[DFT (r2SCAN)] LaY in P3̄m1, trigonal (remark: doubtful): DOS near EF (about ±0.2 eV) = 1.813 states/eV per atom, average band velocity magnitude at EF = 2.022 10⁵ m/s
[DFT (LDA)] AuTi₃N in Pm3̄m, cubic, +2% biaxial strain in the (001) plane: net magnetization = 0.0 Bohr magnetons per atom